First-principles data

rev-vdW-DF2 run on reaction Ir(EtCp)(chd)* → Ir(EtCp)* + chd* on Ir(211) precovered with 7.7 NH per nm², 1.82 nm² cell, chd: 1,3-cyclohexadiene (remark: this method missed its lab check on clean surfaces' barriers; the barrier may be too high, as the path starts above the reactants' lowest state) finished: transition-state energy relative to the gas-phase reactant = -0.78 eV
optB88-vdW//rev-vdW-DF2 run on reaction Rh(CH2CHCHCH2)(Cp)* → Rh(CH2CHCHCH)(Cp)* + H* on Rh(100) (remark: the same calculation in rev-vdW-DF2 missed its lab check; it probably has a faster way to split) finished: transition-state energy relative to the gas-phase reactant = -3.10 eV
r²SCAN+rVV10//rev-vdW-DF2 run on HI* → H* + I* on Br-precovered Mo(110) (6.2 Br/nm²), supercell area of 1.12 nm² (remark: the same calculation in rev-vdW-DF2 missed its lab check on clean surfaces' barriers; any barrier to entering the layer is left out; the saddle is mainly another motion than the bond's breaking) finished: transition-state energy relative to the gas-phase reactant = -0.57 eV
rev-vdW-DF2 run on *HCOOH → *HCOO + *H on CH2CHCHCH2*-precovered Ru(0001), 2.0 CH2CHCHCH2* nm⁻², supercell area of 1.02 nm² (remark: this method missed its lab check on clean surfaces' barriers; any barrier to entering the layer is left out) finished: transition-state energy relative to the gas-phase reactant = -0.73 eV